First-principles data

Q: What does HSE06 give for alpha-Al₂O₃ (space group R3̄c, #167)?
A: The computed E_g is 8.16 eV.
When it is measured, the band gap is 8.8 eV (α (sapphire)).

Task: estimate the r2SCAN result for Ra2ZrSi2O8 (space group C2/m).
Answer: computed E_g 4.74 eV

Q: What does HSE06 give for Zn3GeP2Se2 (space group P-4m2)?
A: The computed E_g is 1.36 eV.

Task: estimate the HSE06 result for orthorhombic Cd₂InAsS₂ (space group Cmc2₁, #36).
Answer: computed E_g 0.60 eV